Task: estimate the r²SCAN+rVV10 result for a surface O atom (bonded to 2 Hf, and to Hf of the adsorbate; 0.6 Å below the adsorbate-free surface's top heavy atom; one of 2 alike) beside the adsorbed product of the step O-Hf(C5H5)(NMe2)2* + H2O → O-Hf(C5H5)(NMe2)(OH)* + HNMe2 (earlier: HfCp(NMe2)3 binds at O-H and loses NMe2 as HNMe2) on hydroxylated m-HfO$_2$(001) at a bridging OH coverage of 7.6 nm⁻² (coverage = 0.95/nm2) (remark: the product may have lower forms).
Answer: d$_{min}$(O–Hf) 2.08 Å, longest O–Hf bond length 2.17 Å and bond length between surface O and adsorbate Hf 2.10 Å